Calculations on ZnNiCoGe (F-43m) with GGA-PBEsol yield a c12 of 186.0 GPa, a c44 of 95.93 GPa, a largest atomic spin magnetic moment of 0.521 μB and a VRH Poisson's ratio of 0.423.

Calculations on a neutral V_S center (site 2 of 3) in Zn3CdS3Se (Pmm2) (supercell size: 32 atoms, reference: pure elements) with r2SCAN+D3(BJ)-ATM yield a defect formation energy of 3.22 eV.

With r2SCAN+SOC, we obtain for a Cl_P center (site 2 of 2) in Y6P3TeSe2 (P-1) (1/9 substitution) (remark: doubtful: it includes the strain energy of another functional's geometry) a substitution energy of 1.00 eV.

Calculations on a neutral Ti-on-Ta antisite in K3TiTa2O9 (P-3m1) (30-atom cell, from the pure elements) with GGA-PBEsol yield a defect formation energy of 2.15 eV.

Calculations on a Cu_Ni center in half-Heusler BiNiZr (1/8 substitution) with BEEF-vdW yield a D(E) averaged from about 0.4 eV below to about 0.4 eV above EF of 0.758 states/eV per atom.

With GGA-PBEsol, we obtain for a nanosheet of AuSb2S2 a thickness d from the bottommost to the topmost atom of 7.252 Å.

With HSE06, we obtain for K3Ag3Sb2 (R-3m) a cell volume per atom of 32.1 Å3/atom.

With r²SCAN, we obtain for NbTaFeO6 (Cm) a cell volume per atom of 12.4 Å3/atom.

Calculations on Ir3Ti2Ca (P4/mmm) with rMS-RPBEl (remark: doubtful) yield a D(E) averaged from about 0.4 eV below to about 0.4 eV above EF of 0.513 states/eV per atom.

Calculations on the (110) surface plane of GaCu2Ti (Fm-3m) (8.4 Å thick) with GGA-PBEsol yield a specific surface energy of 1.84 J/m².

With r2SCAN+SOC, we obtain for Au4Ca3Ge2 (C2/m) a D(E) averaged from about 0.4 eV below to about 0.4 eV above EF of 0.408 states/eV per atom.

With r²SCAN, we obtain for CdCu2GeS3Te (Cm) a lattice constant a of 8.034 Å, a cell parameter along the b axis of 7.993 Å and a lattice parameter c of 6.672 Å.